## Hg3Cd3Mg2Se8 (P222), neutral Se_{i} center, 32-atom cell, from the pure elements
PET-OMat-S (machine-learned potential) results
formation energy E_f: 1.2 eV

## SiTiN2 (R-3m)
GGA-PBE results
heat of formation: -0.9 eV per atom

## NbTa2C3 (P-62m), (10-11) surface, 10.0 Å film
PW91 results
D(E) averaged from about 0.2 eV below to about 0.2 eV above EF: 0.380 states/eV per atom

## GaIn3SbP3 (R3m), neutral Sb_{Ga} center, 32-atom cell, from the pure elements
r²SCAN results
formation energy E_f: 1.9 eV

## Ni2Pd (P-3m1)
GGA-PBEsol results
C11: 340.5 GPa
C12: 154.5 GPa
C13: 133.8 GPa
C33: 363.4 GPa
C44: 81.27 GPa
ν (Hill average): 0.318

## In5GaAs6 (Cm)
GGA-PBE results
remark: doubtful
elastic Debye temperature θD: 226.6 K

## Zr2TiN3 (I4/mmm), Bi substituting for Zr, 1 in 10
LAK results
D(E) averaged from about 0.4 eV below to about 0.4 eV above EF: 0.363 states/eV per atom

## wurtzite CdTe (P63mc), (10-10) surface, 16.2 Å film
PET-OMAD-S (machine-learned potential) results
surface energy σ: 0.2 J/m^2

## AlGa2Sb3 (P3m1)
LDA results
calculated lowest direct band-gap energy E_dir: 0.294 eV

## Mg3Se2S (Cmc21), (010) surface, 7.2 Å film
PET-OMat-S (machine-learned potential) results
surface energy σ: 0.4 J/m^2

## Rb2Li2SeS (P21/m), neutral Se interstitial, 24-atom cell, from the pure elements
PET-MAD-S 1.6 (machine-learned potential) results
formation energy E_f: 1.0 eV

## alpha-AlLiO2 (R-3m), (11-20) surface, 5.6 Å film
HSE06@PBE results
ionization energy: 7.2 eV

## Ga2La (Cmmm), neutral V_{Ga} center, under -2.4% of biaxial strain in the (11-20) plane, 24-atom cell
r²SCAN results
D(E) averaged from about 0.4 eV below to about 0.4 eV above EF: 0.584 states/eV per atom

## AlGa2P3 (Imm2), neutral P_{Al} center, 30-atom cell
HSE06@PBE results
calculated largest gap near EF: 1.293 eV
calculated HOMO-LUMO gap: 0.469 eV

## hcp Ag, (11-20) surface, 4.3 Å film
PET-OMat-S (machine-learned potential) results
surface energy σ: 0.8 J/m^2
expt.: Ag (Fm-3m): mean surface energy = 1.14 J/m² (crystal-vapour)

## ordered W0.5Mo0.5N (P63/mmc), neutral V_{N} center, 32-atom cell, from the pure elements
GGA-PBEsol results
formation energy E_f: 1.8 eV

## rock-salt ScP (Fm-3m), (110) surface, 9.3 Å film
PET-OMat-S (machine-learned potential) results
surface energy σ: 1.5 J/m^2

## TiHf3NbC5 (Cm), neutral C vacancy (site 4 of 5), 30-atom cell
GGA-PBEsol results
average outward movement of the atoms coordinating the defect site: 0.084 Å
greatest distance moved by any host atom: 0.089 Å

## Zn3Cd2MgSe6 (P31m)
GLLB-SC results
effective mass of electrons: 0.14 mₑ

## fcc Au, (110) surface, 13.0 Å film
r2SCAN+SOC results
remark: doubtful: it includes the strain energy of another functional's geometry
surface energy σ: 1.1 J/m^2
expt.: Au (fcc, Fm-3m): mean surface energy = 1.4 J/m²

## Ga2BaAs2 (P21/c), (010) surface, 10.1 Å film
GGA-PBE results
E_vac − E_CBM: 3.4 eV

## Mo3WS8 (Imm2), Sb substituting for Mo (site 2 of 2), 1 in 6
rVV10 results
calculated largest gap near EF: 0.331 eV
calculated HOMO-LUMO gap: 0.000 eV

## Ga5InAsSb5 (Cm)
GGA-PBEsol results
remark: doubtful: it includes the strain energy of another functional's geometry
energy relative to the composition-weighted average of Ga6AsSb5 and In6AsSb5 in their Cm forms: 7.087 meV/atom

## Ta2VC3 (I4/mmm), (110) surface, 8.7 Å film
PET-OMat-S (machine-learned potential) results
surface energy σ: 1.1 J/m^2

## Ga2Al2As3Bi (Pm)
GGA-PBE results
cell length a: 7.253 Å
b: 4.188 Å
c lattice constant: 7.275 Å
conventional unit cell angle β: 109.5 °

## CoIrGeSi (P21), (100) surface, 4.7 Å film
GGA-PBE results
surface energy σ: 1.1 J/m^2

## TiMo2NbN4 (P2/m), W_{Mo} center (site 2 of 2), 25% W
r²SCAN results
D(E) averaged from about 0.4 eV below to about 0.4 eV above EF: 0.328 states/eV per atom

## ZnTe (F-43m), (110) surface, 6.4 Å film
LDA+U results
remark: doubtful: it includes the strain energy of another functional's geometry
surface energy σ: 0.5 J/m^2
expt.: surface energy = 0.56 J/m² ((110) face, fracture energy, fracture experiments)

## TiFeB2 (Pmn21), neutral Fe-on-Ti antisite, 32-atom cell, from the pure elements
r²SCAN results
remark: not the ground state; doubtful: it includes the strain energy of another functional's geometry
formation energy E_f: 1.6 eV

## hexagonal GaP, (11-20) surface, 7.8 Å film
GGA-PBEsol results
ionization energy: 5.6 eV
expt.: GaP (F-43m): ionisation energy = 6 eV (approximate)

## ordered Mg0.2Zn0.8S (R3m)
PET-OMat-S (machine-learned potential) results
bulk modulus B0: 66 GPa

## C16 NiZr2 (I4/mcm), (101) surface, 8.0 Å film
r²SCAN results
⟨dNN⟩: 2.605 Å
slab thickness between the outermost nuclei: 6.643 Å
shortest interatomic distance d_min: 2.535 Å